r2SCAN on an unrelaxed geometry taken from a crystal predicts that gaseous Mn(C13H23)2 (C13H23 has SMILES C=C(C=C([CH2-])C(C)(C)C)C(C)(C)C) (from the crystal with space group C2/c, 4 formula units per primitive cell) has an energy of the S = 3/2 state relative to the S = 5/2 state of 161 kJ/mol and an energy of the S = 1/2 state relative to the S = 5/2 state of 215 kJ/mol.